{"compound": "Ti2Nb3VN6", "space_group": "Cm, no. 8", "method": "PET-OMat-S (machine-learned potential)", "volume [Å^3/atom]": 10.3}